At the transition-state theory on r2SCAN+rVV10 level, MoO2Cl2 adsorbed on a full inhibitor layer of butanethiol (bound by BuSH + F* → C4H9S* + HF; 4.2 per nm²), less one molecule per cell, on a-HfO2 surface covered with fluorine at 6.7 atoms/nm² (A = 1.19 nm², P = 10 Pa) (remark: not checked against measurements; one patch of a glass that a learned potential made; the slab has a lower form; with estimated vibrations) shows a log10 of the equilibrium fractional coverage by the intact molecule, ignoring reactions (400 °C) of -6.0.
At the transition-state theory on optB88-vdW//r2SCAN+rVV10 level, the reaction Mo(CO)6 → Mo(CO)5* + CO on SiO2(101) (α-cristobalite, 4.9 single SiOH/nm²) (A = 1.63 nm², P = 10 Pa) (remark: r2SCAN+rVV10 missed its lab check on sticking probabilities) shows a Arrhenius activation energy of the reaction from the adsorbed state (250 °C) of 1.27 eV, a log10 of the rate constant of the reaction from the adsorbed state in s⁻¹ (250 °C) of 0.7, a log10 of the reverse rate constant in s⁻¹ (250 °C) of 6.3 and a log10 of the reaction probability per collision (250 °C) of -10.6.
According to rev-vdW-DF2//r2SCAN+rVV10, tris(cyclopentadienyl)lanthanum adsorbed on a full inhibitor layer of aniline (bound by aniline → C6H6N* + ½ H2; 4.5 per nm²), less one molecule per cell, on bare TiN(100) (1.78 nm² cell) (remark: not checked against measurements) has a molecular adsorption energy (negative if bound) of -0.85 eV.
According to r2SCAN+rVV10, the reaction Hf(NO3)4 → HfN4O12* (with its ring open) at a full inhibitor layer of acetylacetone (enol) (bound by Hacac → C5H7O2* + ½ H2; 2.5 per nm²), less one molecule per cell, on bare Ru(0001) surface (simulation cell cross-section 1.57 nm²) (remark: not checked against measurements; other bonds change too; the true top may be higher) has a transition-state energy (relative to the separated reactants) of -5.01 eV.
According to transition-state theory on optB88-vdW//r2SCAN+rVV10, the reaction MoCl5 → MoCl5* (between the inhibitors) at a full inhibitor layer of FC6H4NH2 (bound by FC6H4NH2 → C6H5NF* + ½ H2; 2.7 per nm²) on bare W(110) surface (A = 1.48 nm², P = 10 Pa) (remark: not checked against measurements; each molecule is taken to wait as the bound ion; from a constrained structure, not a true saddle; the inhibitors move aside, over an unknown barrier; the top may be a constrained point on the way into the layer; with estimated vibrations) has a log10 of the reverse rate constant in s⁻¹ (400 °C) of -17.7 and a log10 of the reaction probability per collision (400 °C) of -9.6.
At the r2SCAN+rVV10 level, the reaction C3H7O* + H2 → iPrOH + H* at a full inhibitor layer of isopropanol (bound by iPrOH → C3H7O* + ½ H2; 3.4 per nm²) on bare Cu(111) (1.48 nm² cell) (remark: this method missed its lab check on layers' densities and losses) shows an activation barrier (from the adsorbed state) of 0.53 eV, a transition-state energy (relative to the separated reactants) of 0.46 eV, a reaction energy (from the separated reactants to the adsorbed products) of -0.32 eV, a reaction energy (from the separated reactants to the separated products) of 0.31 eV and a desorption energy of the gaseous product of 0.63 eV.
At the HSE06-D3(BJ)//r2SCAN+rVV10 level, the reaction Si3H8 → SiH2(SiH3)* + SiH3* on clean p(2×2)-reconstructed Ge(100) surface with asymmetric dimers (simulation cell cross-section 1.28 nm²) (remark: not checked against measurements) shows a reaction energy (from the separated reactants to the adsorbed products) of -2.33 eV.
According to r2SCAN+rVV10, the reaction MoF5* + H2 → MoHF4* + HF on Cu2O(100) with 5.6 bridging OH per nm² (a model of copper's native oxide), carrying the product of O-H* + MoF6 → O-MoF5* + HF (1.43 nm² cell) (remark: not checked against measurements; other bonds change too; the precursor's own reaction is doubtful) has a reaction energy (from the separated reactants to the separated products) of 1.62 eV and a desorption energy of the gaseous product of 0.73 eV.